First-principles data

α-cristobalite SiO2(101) with 4.9 single silanols per nm², reaction O-SbCl2* + H2S → O-SbCl(SH)* + HCl (co-reactant's ligand exchange; following O-H* + SbCl3 → O-SbCl2* + HCl; the grafted Sb is bonded to one O of the surface), 1.63 nm² cell by r2SCAN+rVV10 => d(Sb-S) of the new bond, product 2.48 Å